First-principles data

[a constant relaxation time in r2SCAN with spin-orbit coupling] telluronevskite (Bi3TeSe2) in P-3m1, No. 164, temperature: 300, doping: 20: CRTA Seebeck coefficient α at an n-type carrier density of 10²⁰ cm⁻³ and 300 K = -93 μV K⁻¹, Seebeck coefficient at 300 K and a hole concentration of 10²⁰ cm⁻³ in the constant relaxation time approximation = 110 μV K⁻¹
[a constant relaxation time in r2SCAN with spin-orbit coupling] CaPb3Te4 in Pm-3m, temperature: 300, doping: 20: CRTA Seebeck coefficient α at an n-type carrier density of 10²⁰ cm⁻³ and 300 K = -34 μV K⁻¹, Seebeck coefficient at 300 K and a hole concentration of 10²⁰ cm⁻³ in the constant relaxation time approximation = 124 μV K⁻¹
[a constant relaxation time in r2SCAN with spin-orbit coupling] rocksaline MoMgN2, temperature: 300, doping: 20: CRTA Seebeck coefficient α at an n-type carrier density of 10²⁰ cm⁻³ and 300 K = -216 μV K⁻¹, Seebeck coefficient at 300 K and a hole concentration of 10²⁰ cm⁻³ in the constant relaxation time approximation = 72 μV K⁻¹
[a constant relaxation time in r2SCAN with spin-orbit coupling] BaZrTe3 in Pnma, temperature: 300, doping: 20: CRTA Seebeck coefficient α at an n-type carrier density of 10²⁰ cm⁻³ and 300 K = -133 μV K⁻¹, Seebeck coefficient at 300 K and a hole concentration of 10²⁰ cm⁻³ in the constant relaxation time approximation = 128 μV K⁻¹
[a constant relaxation time in r2SCAN with spin-orbit coupling] CaAl2Si2-type Cd2BaAs2, temperature: 300, doping: 20: CRTA Seebeck coefficient α at an n-type carrier density of 10²⁰ cm⁻³ and 300 K = -45 μV K⁻¹, Seebeck coefficient at 300 K and a hole concentration of 10²⁰ cm⁻³ in the constant relaxation time approximation = 94 μV K⁻¹
[a constant relaxation time in r2SCAN with spin-orbit coupling] Zr2Ni2GaSb in I-42d, temperature: 300, doping: 20: CRTA Seebeck coefficient α at an n-type carrier density of 10²⁰ cm⁻³ and 300 K = -191 μV K⁻¹, Seebeck coefficient at 300 K and a hole concentration of 10²⁰ cm⁻³ in the constant relaxation time approximation = 299 μV K⁻¹
[a constant relaxation time in r2SCAN with spin-orbit coupling] In5TlSe7 in P21/m, No. 11, temperature: 300, doping: 20: CRTA Seebeck coefficient α at an n-type carrier density of 10²⁰ cm⁻³ and 300 K = -85 μV K⁻¹, Seebeck coefficient at 300 K and a hole concentration of 10²⁰ cm⁻³ in the constant relaxation time approximation = 70 μV K⁻¹
[a constant relaxation time in r2SCAN with spin-orbit coupling] Sn4CaTe5 in I4/mmm, No. 139, temperature: 300, doping: 20: CRTA Seebeck coefficient α at an n-type carrier density of 10²⁰ cm⁻³ and 300 K = -78 μV K⁻¹, Seebeck coefficient at 300 K and a hole concentration of 10²⁰ cm⁻³ in the constant relaxation time approximation = 72 μV K⁻¹